Computed values

tetragonal intermetallic MgAgZn2 [P4/mmm] (on the lattice of MgPdZn2) was studied in LDA+SOC, where its density of states within about 0.2 eV of the Fermi level equals 0.275 states/eV per atom and its mean Fermi velocity equals 11.53 10⁵ m/s.